DFT results

DD-PBE0 on r2SCAN geometries run on an extra Ir atom in amorphous SiOₓ with x = 1.75, charge +1, Fermi level at mid-gap, mean over cells' lowest sites (remark: not checked against measurements; the glass is a bond-switching model) finished: incorporation energy relative to an isolated Ir atom = -2.98 eV
r2SCAN on HSE06 geometries run on diamond cubic silicon (Fd-3m, cubic), Na–Pt complex (Na_i–Pt_Si), charge 0, spin 1/2, about C1 symmetry, nucleus: Si with 4 Si at 2.35 to 2.50 Å and 1 Na at 2.74 Å, 3.89 Å from the atom with the most spin (remark: the ground state is unsure) finished: spin density integrated over the atom's Voronoi cell = 0.035 electrons
r2SCAN molecular dynamics run on HF-dosed clean amorphous InGaZnO4, 7.7 HF/nm², recoil ejection of InF from the surface, InF pushed outward along the surface normal as a whole, 3 In-O and 2 In-F bonds to the substrate, In 1.80 Å under the highest atom, 1.16 nm² surface cell, 0 K (remark: not checked against measurements; may be off, as the trajectory didn't conserve energy well; a learned potential made the glass) finished: estimated outward translational kinetic energy of emitted InF2(OH) far from the surface, given a recoil of 8.361 eV = 0.17 eV
r²SCAN run on AlAs (F-43m) with Si on 3.12% of the As sites (6.8×10²⁰ cm⁻³), periodic array of neutral dopants, at the undoped r2SCAN lattice, no spin-orbit coupling (remark: not checked against measurements) finished: number of mobile holes per impurity atom = 1
r²SCAN run on NiAl3 (nickel trialuminide) (Pnma, orthorhombic), D0_11 (Fe3C-type), axes ordered c < a < b, relaxed shear in the (110)[001] system (remark: past the peak, where the crystal may have given way) finished: change in volume when sheared to 13.6% strain = -0.2 %
ωB97M-V/SMD//B3LYP-D4 with no outer waters run on [Fe(C3H4N2)2(OH)(H2O)3]2+ cation in aqueous media, octahedral, sextet, ligand bound by 2 ring N, protonated at ring N ×2; ligand, in any protonation state: pyrazole finished: IAO partial charge of Fe = 1.88 e, mean intrinsic atomic orbital charge per pyrazole ligand = 0.17 e, mean IAO partial charge on the H₂O ligands = 0.11 e, IAO fragment charge of the hydroxido ligand = -0.56 e, IAO partial charge of the most positively charged hydrogen atom = 0.442 e, spin population on Fe = 4.29
r2SCAN+rVV10 run on lanthanum- and yttrium-doped Pca2_1 Hf0.5Zr0.5O2 with the two dopants on 6.25% and 6.25% of the cation sites respectively and 3.12% of the O sites vacant for charge compensation, fully relaxed, single Hf14Zr14La2Y2O62 SQS finished: mean Z* of La = 4.26 e, mean Z* of Hf = 5.17 e, mean Z* of Zr = 5.28 e, mean Z* of Y = 3.94 e, mean Z* of O = -2.62 e
r²SCAN run on luzonite Ga3AlAs4 (P-43m), P on Al's site, an ordered alloy finished: Bader charge of the P atom in charge state +2 = -0.11 e, Bader charge of the P atom in charge state +1 = -0.02 e, Bader charge of the P atom in charge state 0 = -0.16 e, Bader charge of the P atom in charge state -1 = -0.18 e